DD-PBE0 on HSE06 geometries gives B on Ga's site next to Zn on Ga's site in wurtzite GaN (P63mc) (charge 0, spin 1/2, about C1 symmetry, nucleus: N with 4 Ga at 1.94 to 1.96 Å, 2.98 Å from the atom with the most spin) an a_iso(¹⁴N) of 4.58 MHz, a ¹⁴N anisotropic hyperfine constant b (A∥ = a + 2b) of 2.68 MHz, a ¹⁴N nuclear quadrupole coupling constant of -0.13 MHz and a site spin magnetisation (Voronoi-cell integration) of 0.048 electrons. PBEsol on HSE06 geometries gives Ge on Al's site next to a vacancy of N in wurtzite AlN (P63mc) (charge -3, spin 1/2, about Cs symmetry, nucleus: N with 4 Al at 1.80 to 2.14 Å, 3.0 Å from the atom with the most spin) an a_iso(¹⁴N) of 3.78 MHz, a ¹⁴N anisotropic hyperfine constant b (A∥ = a + 2b) of 1.03 MHz, a ¹⁴N nuclear quadrupole coupling constant of -0.44 MHz and a site spin magnetisation (Voronoi-cell integration) of 0.021 electrons. r2SCAN on HSE06 geometries predicts that N on O's site next to Zr on La's site in hexagonal La2O3 (P-3m1) (charge +1, spin 1/2, on the O site with 6 La at a mean 2.73 Å, about C1 symmetry, nucleus: N with 1 Zr at 2.34 Å, 5 La at 2.64 to 3.26 Å and 1 O at 2.65 Å, part of the defect and with the most spin) (remark: this charge is never the stable one; in a test radical the isotropic part was over 25% off the all-electron value) has an a_iso(¹⁴N) of 40.4 MHz and a ¹⁴N anisotropic hyperfine constant b (A∥ = a + 2b) of 35.8 MHz. DD-PBE0 on HSE06 geometries predicts that a pair made of a Si-on-B substitution and a Mg-on-B substitution in zincblende BN (charge +1, spin 1/2, about Cs symmetry, nucleus: N with 3 B at 1.53 to 1.54 Å and 1 Mg at 1.84 Å, with the most spin) has an a_iso(¹⁴N) of 27.2 MHz, a ¹⁴N anisotropic hyperfine constant b (A∥ = a + 2b) of 26.4 MHz, a ¹⁴N nuclear quadrupole coupling constant of 1.24 MHz and a site spin magnetisation (Voronoi-cell integration) of 0.463 electrons. r2SCAN on HSE06 geometries predicts that a Sc-on-Si substitution in sinoite (Si2N2O) (charge 0, spin 1/2, about C1 symmetry, nucleus: N with 2 Si at 1.75 Å and 1 Sc at 2.19 Å, with the most spin) (remark: in a test radical the isotropic part was over 25% off the all-electron value) has an a_iso(¹⁴N) of 43.1 MHz and a ¹⁴N anisotropic hyperfine constant b (A∥ = a + 2b) of 34.2 MHz. PBEsol on HSE06 geometries gives a pair made of a Hf-on-Si substitution and a Ge-on-Si substitution in β-Si3N4 (charge -1, spin 1/2, about C1 symmetry, nucleus: N with 3 Si at 1.72 to 1.76 Å, 3.18 Å from the atom with the most spin) (remark: this charge is never the stable one) an a_iso(¹⁴N) of 32.2 MHz, a ¹⁴N anisotropic hyperfine constant b (A∥ = a + 2b) of 1.74 MHz, a ¹⁴N nuclear quadrupole coupling constant of -1.94 MHz and a site spin magnetisation (Voronoi-cell integration) of 0.062 electrons. DD-PBE0 on HSE06 geometries gives a pair made of a N-on-O substitution and an Ag-on-Zn substitution in ZnO (charge +2, spin 1, about Cs symmetry, nucleus: N with 1 O at 1.26 Å, 1 Zn at 2.05 Å and 1 Ag at 2.13 Å, part of the defect and with the most spin) an a_iso(¹⁴N) of 19.2 MHz, a ¹⁴N anisotropic hyperfine constant b (A∥ = a + 2b) of -16.5 MHz, a ¹⁴N nuclear quadrupole coupling constant of 2.03 MHz and a site spin magnetisation (Voronoi-cell integration) of 1.123 electrons. r2SCAN on HSE06 geometries predicts that a pair made of a N-on-O substitution and a Mg-on-Ga substitution in beta-Ga2O3 (charge +3, spin 1/2, on the O site with 3 Ga at a mean 1.91 Å and the Ga site with 6 O at a mean 2.00 Å, about C1 symmetry, nucleus: N with 2 O at 1.34 Å and 1 Ga at 2.17 Å, part of the defect and with the most spin) (remark: in a test radical the isotropic part was over 25% off the all-electron value) has an a_iso(¹⁴N) of 60.7 MHz and a ¹⁴N anisotropic hyperfine constant b (A∥ = a + 2b) of 38.4 MHz. hybrid DFT (HSE06) predicts that a pair made of a N-on-O substitution and a F-on-O substitution in anatase (TiO2) (charge +1, spin 1/2, about Cs symmetry, nucleus: N with 3 Ti at 2.00 to 2.05 Å, part of the defect and with the most spin) (remark: this charge is never the stable one) has an a_iso(¹⁴N) of 21.1 MHz, a ¹⁴N anisotropic hyperfine constant b (A∥ = a + 2b) of 36.6 MHz, a ¹⁴N nuclear quadrupole coupling constant of 5.66 MHz, a η_EFG of 0.17, a site spin magnetisation (Voronoi-cell integration) of 0.857 electrons and a s-orbital spin population in the atom's PAW sphere of 0.018 electrons. hybrid DFT (HSE06) gives a pair made of a N-on-O substitution and a F-on-O substitution in C-type Y2O3 (charge +1, spin 1/2, about C1 symmetry, nucleus: N with 4 Y at 2.31 to 2.48 Å, part of the defect and with the most spin) an a_iso(¹⁴N) of 13.2 MHz, a ¹⁴N anisotropic hyperfine constant b (A∥ = a + 2b) of 35.9 MHz, a ¹⁴N nuclear quadrupole coupling constant of 6.49 MHz, a η_EFG of 0.11, a site spin magnetisation (Voronoi-cell integration) of 0.864 electrons and a s-orbital spin population in the atom's PAW sphere of 0.015 electrons.